DFT results

nitrogen substituting for oxygen in amorphous gallium zinc oxide with Ga:Zn = 2:1 (avg. over sites) was studied in DD-PBE0 (remark: a learned potential made the glass; not checked against measurements, and a related check on crystals missed), where its reaction energy E_r for occupying the vacant O site from ½N2 (charge state going from 0 to -1, electron chemical potential at the CBM, negative if downhill) equals -1.30 eV and its reaction energy E_r for occupying the vacant O site from ½N2 (charge state going from +2 to -1, electron chemical potential at the CBM, negative if downhill) equals -3.35 eV.